First-principles data

Task: estimate the DFT-PBEsol result for fluorine on the (111) surface of silicon (remark: counted from the hydrogen-terminated face).
Answer: induced surface stress -0.379 N/m